Calculated properties

Q: What does PBEsol give for a 2D sheet of BiSbSe₃?
A: The electron affinity (EA) is 5.03 eV.

Task: estimate the HSEsol result for a 2D sheet of HfSe₂.
Answer: electron affinity (EA) 4.84 eV

Task: estimate the r2SCAN+rVV10 result for a sheet of Hf2ZrS2Se4 (+2.25% uniaxial strain in its plane, at right angles to a shortest lattice vector, other dimensions held) (remark: doubtful).
Answer: electron affinity (EA) 4.96 eV

Task: estimate the PBEsol result for a sheet of Sb2O2ClBr.
Answer: electron affinity (EA) 4.89 eV

Q: What does HSE06 give for a sheet of GeSSe (-1.2% uniaxial strain in its plane, at right angles to a shortest lattice vector) (remark: doubtful)?
A: The electron affinity (EA) is 5.52 eV.

Task: estimate the LDA result for a 2D sheet of W₂S₃Se (uniaxial strain εxx = -1.5%, x ∥ shortest lattice vector) (remark: doubtful).
Answer: electron affinity (EA) 3.70 eV

Task: estimate the PBE result for a 2D sheet of MoSSe (biaxially strained in plane by +1%) (remark: doubtful).
Answer: electron affinity (EA) 4.61 eV

Q: What does PBE give for a 2D sheet of InGa₅Te₅Se (biaxially strained in plane by +1.5%) (remark: doubtful)?
A: The electron affinity (EA) is 4.14 eV.